First-principles data

MACE-MPA-0 (machine-learned potential) predicts that Fe substituting for Mg in Ca3MgN in Pm-3m (1 in 8) has a ΔE$_{sub}$ of 1.9 eV.
r2SCAN+SOC gives the point defect Bi$_{Zr}$ in ZrS (zirconium monosulfide) in P4/nmm (substitution level 1/16) a density of states N(E) averaged over approximately E$_{F}$ ± 0.4 eV of 0.545 states/eV per atom.
r²SCAN predicts that the point defect Nb$_{Zr}$ in Mg$_{3}$Zr$_{2}$ in R$\bar{3}$m (substitution level 1/14) has a density of states N(E) averaged over approximately E$_{F}$ ± 0.4 eV of 0.732 states/eV per atom.
HSE predicts that the (110) facet of LaInOSe$_{2}$ in Aem2 (d$_{slab}$ = 7.9 Å) has a calculated E$_{g}$ of 2.3 eV.
HISS+SOC predicts that the (001) facet of La$_{2}$Ni$_{3}$Si$_{2}$ in C2/m (d$_{slab}$ = 11.9 Å) has a calculated E$_{g}$ of 0.0 eV.
r²SCAN predicts that In$_{2}$BPAs$_{2}$ in Imm2 has a density of states N(E) averaged over approximately E$_{F}$ ± 0.2 eV of 0.031 states/eV per atom.
r²SCAN gives the (110) facet of Ca$_{2}$Au$_{3}$Al$_{4}$Si$_{2}$ in Cmmm (d$_{slab}$ = 12.2 Å) a mean NN distance of 2.605 Å, a height difference between the highest and lowest nuclei in the film of 11.21 Å and a shortest nearest-neighbor distance of 2.303 Å.
GGA-PBEsol predicts that P substituting for As (next to 4 Al) in GaAl2As3 in P63mc (1 in 24) has a calculated maximum bandgap in the neighbourhood of the Fermi energy of 1.038 eV and a calculated E$_{LUMO}$ − E$_{HOMO}$ of 1.038 eV.
AM05 gives In substituting for Si in TiSiC2 in P63mc (1 in 8) (remark: doubtful: it includes the strain energy of another functional's geometry) a ΔE$_{sub}$ of 3.4 eV.
HSE gives the (11$\bar{2}$0) facet of CsCaInBr$_{6}$ in P312 (d$_{slab}$ = 7.2 Å) a calculated E$_{g}$ of 3.7 eV.
HSE06+D3(BJ) gives the neutral point defect Vac$_{S}$ (site 4 of 6) in NbW$_{3}$S$_{6}$Te$_{2}$ in Cm (24 atoms per supercell, pure elements as reference) (remark: doubtful: it includes the strain energy of another functional's geometry) an E$_{form}$ of 4.5 eV.
GGA-PBEsol gives the (110) facet of InAsO$_{4}$ (indium arsenate) in I4$_{1}$/amd (d$_{slab}$ = 9.7 Å) an ionization energy of 7.9 eV.